Q: What does PBE+U give for CaMg2Mn2O7 (space group Cmc21, No. 36)?
A: The maximum local spin moment is 3.150 Bohr magnetons.

Task: estimate the r2SCAN result for K2PdC2 (space group P-3m1, No. 164) ((10-10) in-plane biaxial strain of -2.25%, no out-of-plane cell relaxation) (remark: doubtful).
Answer: hole effective mass (harmonic mean over directions) 0.669 m0

Q: What does SevenNet-l3i5+D3(BJ) (machine-learned potential) give for MgZnHgTe3 (space group Imm2, No. 44) (biaxially strained by +2% in the (001) plane)?
A: The E_strained − E_unstrained is 2.698 meV/atom and the direction-averaged in-plane stress σ_ip (positive for tension) is 0.661 GPa.

Q: What does PBE0@PBE give for In5AlN6 (space group Cm, No. 8) (uniaxially strained by +0.75% along [100]) (remark: doubtful: the smearing may have much effect on the result)?
A: The calculated E_gap is 1.65 eV.

Task: estimate the PBEsol result for Zr2Ag (space group I4/mmm, No. 139).
Answer: DOS near E_F (about ±0.2 eV) 0.618 states/eV per atom and average Fermi velocity 4.096 10⁵ m/s

When NbN (B1 (NaCl), Fm-3m) at ambient pressure is measured, the density is 8.43 g/cm³. When NbN (rock-salt, Fm-3m) at ambient pressure is measured, a = 4.419 Å.
Task: estimate the PBE result for NbN (space group Fm-3m) (at 5 GPa).
Answer: unit-cell parameter a 4.400 Å, mass density 8.339 g cm⁻³, mean NN distance 2.200 Å, min. N–1NN distance 2.200 Å, longest N bond length in the first coordination shell 2.200 Å and change in cell volume -1.557 %

Task: estimate the HSE06 result for Ga2ScInO6 (space group R3).
Answer: calculated smallest valence-to-conduction band gap at the same k-point 4.591 eV

Q: What does LDA (VWN) give for 1T-TiSe2 (under 1.5 GPa)?
A: The DOS near E_F (about ±0.2 eV) is 0.327 states/eV per atom and the average Fermi velocity is 4.460 10⁵ m/s.